Sr2Ca2AsBiO (space group I4mm), -3% biaxial strain in the (110) plane by DFT-r2SCAN => strong-absorption edge at α = 10 × 10⁴ cm⁻¹ 2.377 eV, R(589 nm) 27.98 %, real refractive index (589 nm) 3.228, real refractive index (193 nm) 1.487, absorption index k at 193 nm 1.927